Calculated properties

## orthorhombic CuP$_3$Se$_2$S$_6$ (P2$_1$2$_1$2, #18)
r²SCAN results
calculated energy gap: 1.61 eV

## monoclinic K$_{12}$Ga$_5$Ge$_7$H$_{41}$ (Pm, #6)
r²SCAN results
calculated energy gap: 3.19 eV

## monoclinic TiTa$_3$N$_6$ (P2$_1$/c, #14)
r²SCAN+rVV10 results
calculated energy gap: 0.00 eV

## orthorhombic Cr$_3$SiTe$_4$ (Cmmm, #65), NM calculation
r²SCAN results
calculated energy gap: 0.00 eV

## GaSnO2 (R-3m)
r²SCAN results
calculated energy gap: 0.00 eV

## monoclinic CoThCl$_6$ (C2/c, #15)
HSE06+D3 results
calculated energy gap: 4.19 eV

## monoclinic CaLa$_2$Po$_4$ (P2/m, #10)
r²SCAN results
calculated energy gap: 1.02 eV

## monoclinic Ca$_3$TbAlTi$_3$O$_{12}$ (Pc, #7)
B3LYP results
remark: 4f levels left out
calculated energy gap: 4.68 eV